* a-In–Ga–Zn–O with cation ratio In:Ga:Zn = 2:1:1, In atom (bonded to 6 O; 3.90 Å from the defect) at an O vacancy holding two H (charge 0; as two H on metals; the missing O was bonded to 1 In, 2 Ga and 1 Zn; nearest metals Ga at 1.7 Å, Zn at 1.8 Å, In at 2.2 Å, Ga at 3.1 Å and In at 3.7 Å): HSE06 on r²SCAN geometries (remark: such values missed their lab check, which had only other elements; a learned potential made the glass) C_Q(¹¹⁵In) -114 MHz
* amorphous In-Ga-Zn oxide (In:Ga:Zn = 2:1:2), In atom (bonded to 6 O at 2.14 to 2.20 Å), defect-free, quenched sample 5: r²SCAN with semicore states (remark: such values missed their lab check, which had only other elements; a learned potential made the glass) C_Q(¹¹⁵In) 40 MHz
* amorphous ternary oxide containing indium and gallium in a mole ratio of 2 to 1, In atom (bonded to 6 O; 2.64 Å from the defect) at interstitial H (charge -1; as a hydroxyl; nearest metals In at 2.4 Å, Ga at 2.4 Å, In at 2.6 Å, In at 2.6 Å and In at 3.1 Å): r²SCAN (remark: such values missed their lab check, which had only other elements; a learned potential made the glass; metals trap two of the electrons, and in HSE06 such forms are almost never as stable as charge +1; includes a lasting rearrangement of the glass) C_Q(¹¹⁵In) 265 MHz, electric-field-gradient (EFG) asymmetry η 0.82
* a-In–Ga–Zn–O with cation ratio In:Ga:Zn = 1:2:1, In atom (bonded to 6 O at 2.10 to 2.35 Å), pristine, quenched model 5: LAK on r²SCAN geometries (remark: such values missed their lab check, which had only other elements; a learned potential made the glass) C_Q(¹¹⁵In) -197 MHz
* a-In–Ga–Zn–O with cation ratio In:Ga:Zn = 3:1:1, In atom (bonded to 6 O; 3.60 Å from the defect) at interstitial H (charge -1; as a hydroxyl; nearest metals Ga at 2.5 Å, In at 2.7 Å, Ga at 2.7 Å, In at 2.9 Å and Ga at 3.1 Å): HSE06 on r²SCAN geometries (remark: such values missed their lab check, which had only other elements; a learned potential made the glass; it may ionize in a larger cell; metals trap two of the electrons, and in HSE06 such forms are almost never as stable as charge +1; includes a lasting rearrangement of the glass) C_Q(¹¹⁵In) -201 MHz
* amorphous In-Ga-Zn oxide (In:Ga:Zn = 3:2:1), In atom (bonded to 6 O; 3.94 Å from the defect) at interstitial H (charge +1; as a hydroxyl; nearest metals Ga at 2.4 Å, In at 2.6 Å, Ga at 2.7 Å, Ga at 3.1 Å and Ga at 3.2 Å): HSE06 on r²SCAN geometries (remark: such values missed their lab check, which had only other elements; a learned potential made the glass; includes a lasting rearrangement of the glass) C_Q(¹¹⁵In) -152 MHz
* low-density amorphous structure of InGaZnO₄ at 5.53 grams per cubic centimetre, In atom (bonded to 5 O; to 6 O without the defect; 2.74 Å from the defect) at an O vacancy with one H 2.5 Å away (charge -1; as H on metal; the missing O was bonded to 4 In; the metals nearest to the vacant site are In at 1.9 Å, In at 2.0 Å, In at 2.5 Å, In at 2.7 Å and Ga at 3.6 Å): LAK on r²SCAN geometries (remark: such values missed their lab check, which had only other elements; a learned potential made the glass; metals trap two of the electrons, and in HSE06 such forms are almost never as stable as charge +1; includes a lasting rearrangement of the glass) C_Q(¹¹⁵In) 220 MHz
* a-In–Ga–Zn–O with cation ratio In:Ga:Zn = 4:1:1, In atom (bonded to 5 O; to 6 O without the defect; 2.50 Å from the defect) at an O vacancy (charge +2; the missing O was bonded to 2 In, 1 Ga and 1 Zn; nearest metals Zn at 2.2 Å, Ga at 2.3 Å, In at 2.5 Å, In at 2.5 Å and Ga at 3.2 Å): HSE06 on r²SCAN geometries (remark: such values missed their lab check, which had only other elements; a learned potential made the glass; includes a lasting rearrangement of the glass) C_Q(¹¹⁵In) 185 MHz
* amorphous ternary oxide containing indium and gallium in a mole ratio of 1 to 2, In atom (bonded to 5 O at 2.05 to 2.55 Å), pristine, quenched model 8: LAK on r²SCAN geometries (remark: such values missed their lab check, which had only other elements; a learned potential made the glass) C_Q(¹¹⁵In) -287 MHz
* amorphous ternary oxide containing indium and zinc in a mole ratio of 1 to 2, In atom (bonded to 6 O; 3.41 Å from the defect) at interstitial H (charge +1; as a hydroxyl; nearest metals Zn at 2.2 Å, Zn at 2.5 Å, In at 2.6 Å, In at 2.6 Å and In at 2.8 Å): LAK on r²SCAN geometries (remark: such values missed their lab check, which had only other elements; a learned potential made the glass; the sign means little, as η is near 1) C_Q(¹¹⁵In) 131 MHz
* amorphous ternary oxide containing indium and zinc in a mole ratio of 1 to 1, In atom (bonded to 4 O; to 5 O without the defect; 2.21 Å from the defect) at an O vacancy (charge +2; the missing O was bonded to 4 In; nearest metals In at 2.2 Å, In at 2.3 Å, In at 2.4 Å, In at 2.8 Å and Zn at 3.2 Å): r²SCAN (remark: such values missed their lab check, which had only other elements; a learned potential made the glass) C_Q(¹¹⁵In) -286 MHz, electric-field-gradient (EFG) asymmetry η 0.18
* amorphous ternary oxide containing indium and gallium in a mole ratio of 1 to 1, In atom (bonded to 5 O; 3.64 Å from the defect) at an O vacancy (charge +2; the missing O was bonded to 3 In and 1 Ga; nearest metals In at 2.0 Å, In at 2.1 Å, Ga at 2.3 Å, In at 2.5 Å and Ga at 3.3 Å): HSE06 on r²SCAN geometries (remark: such values missed their lab check, which had only other elements; a learned potential made the glass) C_Q(¹¹⁵In) -184 MHz
* a-In–Ga–Zn–O with cation ratio In:Ga:Zn = 2:3:1, In atom (bonded to 6 O; 3.55 Å from the defect) at interstitial H (charge -1; as a hydroxyl; nearest metals Ga at 2.5 Å, In at 2.7 Å, Ga at 2.9 Å, In at 2.9 Å and Ga at 3.1 Å): LAK on r²SCAN geometries (remark: such values missed their lab check, which had only other elements; a learned potential made the glass; metals trap two of the electrons, and in HSE06 such forms are almost never as stable as charge +1) C_Q(¹¹⁵In) -307 MHz
* amorphous In2O3, In atom (bonded to 6 O; to 5 O without the defect; 3.72 Å from the defect) at interstitial H (charge -1; as H on metal; nearest metals In at 1.9 Å, In at 2.0 Å, In at 2.8 Å, In at 3.0 Å and In at 3.3 Å): LAK on r²SCAN geometries (remark: such values missed their lab check, which had only other elements; a learned potential made the glass; usually not the lowest form at this charge) C_Q(¹¹⁵In) 175 MHz
* amorphous ternary oxide containing indium and zinc in a mole ratio of 2 to 1, In atom (bonded to 5 O at 2.03 to 2.41 Å), pristine, quenched model 5: r²SCAN with semicore states (remark: such values missed their lab check, which had only other elements; a learned potential made the glass) C_Q(¹¹⁵In) -219 MHz
* a-In–Ga–Zn–O with cation ratio In:Ga:Zn = 5:1:3, In atom (bonded to 5 O; 3.90 Å from the defect) at an O vacancy holding two H (charge +2; as one H on metal and a hydroxyl; the missing O was bonded to 2 In, 1 Ga and 1 Zn; nearest metals In at 2.2 Å, Zn at 2.2 Å, In at 2.3 Å, Ga at 2.3 Å and In at 3.4 Å): HSE06 on r²SCAN geometries (remark: such values missed their lab check, which had only other elements; a learned potential made the glass) C_Q(¹¹⁵In) -164 MHz